First-principles data

| crystal | system | theory | remark | barrier for the wall to step through the defect (easier direction) [eV] | barrier for the wall to step through the defect (harder direction) [eV] | highest overall climb for the wall to pass the defect (easier direction) [eV] | highest overall climb for the wall to pass the defect (harder direction) [eV] |
|---|---|---|---|---|---|---|---|
| Fe_Ti–V_O defect complex at the 180° (100) domain wall in tetragonal BaTiO$_{3}$ | a and b lattice-matched to SrTiO$_{3}$, defect complex of charge +1 at fractional coordinates (0.5, 0.5, 0.5) and (0.5, 0, 0.5) of the nonpolar parent phase, one per 65 Å² of wall, flat-wall motion imposed | r2SCAN on r2SCAN+rVV10 geometries | not checked against measurements; sensitive to the k-mesh; uncorrected for its images' field, which can attract the wall | 0.188 | 0.188 | 0.319 | 0.319 |
| N-for-O substitution at the (010)-plane 180° ferroelectric domain wall in o-phase (Pca2_1) HfO$_{2}$ | with the tetragonal pattern reversed and the polar layers in register, which is locally Pbca, at -2% biaxial strain across the polar axis, charge -1, defect at (0.25, 0.75, 0.25) of the non-polar parent's cell, 3-fold O site, one defect per 52 Å² of wall, wall moving with oxygen crossing the cation plane | HSE06 on r2SCAN+rVV10 geometries | not checked against measurements; uncorrected for its images' field, which can attract the wall | 0.824 | 0.865 | 0.876 | 0.911 |